First-principles data

Calculations on Mo5NbW2 (P-4m2, No. 115) with DFT-HSE06 yield a V/N of 16.0 Å3/atom. With rVV10, we obtain for HfS6SnZr (Cm, No. 8) ((001) plane strained biaxially by +1%) an energy difference ΔE with respect to the unstrained lattice of 2.028 meV atom⁻¹ and an average in-plane normal stress (+ tensile, − compressive) of 1.367 GPa. Calculations on AsLaNi2Sb (Cmcm, No. 63) with DFT-PBEsol yield a lowest optical-branch frequency at the BZ center (negative for an imaginary mode) of -46.32 cm-1. Calculations on BaOPbSb2Sr2 (I4mm, No. 107) with DFT-PBEsol yield an enthalpy of formation of -1.34 eV/atom. With DFT-PBEsol, we obtain for AsFe5Si (P4/mmm, No. 123) (remark: without LO-TO splitting) a highest Γ-point phonon frequency of 339 cm-1. With DFT-r2SCAN, we obtain for Pd9Ta2V (P-3m1, No. 164) an enthalpy of formation of -0.38 eV/atom. With DFT (LDA), we obtain for Al3BP4 (Amm2, No. 38) (remark: doubtful: it includes the strain energy of another functional's geometry) an enthalpy of formation of -0.37 eV/atom. Calculations on Ag4GaY (F-43m, No. 216) with DFT-PBEsol yield a polycrystalline P-wave velocity of 4.144 km/s, a transverse sound velocity v_t of the polycrystalline aggregate of 2.085 km/s and a Debye temperature Θ_D from the average sound velocity of 261.5 K. Calculations on CuMg3Zn2 (Amm2, No. 38) (at the lattice parameters of AgMg3Zn2) with DFT-PBEsol yield a mean density of states in a window of roughly ±0.2 eV centred on E_F of 0.272 states/eV per atom. Calculations on S2Ti (P6_3mc, No. 186) with vdW-DF3-opt2 yield a lowest optical-branch frequency at the BZ center (negative for an imaginary mode) of 28.32 cm-1. Calculations on MgMnP (P4/nmm, No. 129) with DFT-r2SCAN yield a V/N of 14.5 Å3/atom. With SOGGA, we obtain for CdO3V (Cmcm, No. 63) (remark: doubtful: the gap is so narrow that the bands may be crossed or inverted) a calculated band-gap energy of 0.03 eV.